DFT results

Formula	Theory	Energy from the start [eV]
Si supercell with 1 Si removed and 2 B and 1 Pt inserted (q = −2, structure 144902)	PBEsol	0.89
HfO2: polar orthorhombic HfO2 with 3 Si and 1 H added, and 3 Hf removed, in charge state −1, structure 1d07c7	PBEsol	-1.61
Ge: germanium with 2 O and 1 Si added, structure d9c1de	PBEsol	0.39
SiO2: α-quartz with 1 O and 1 P added, and 1 Si removed, in charge state +1, structure 44bf87	PBEsol	-2.30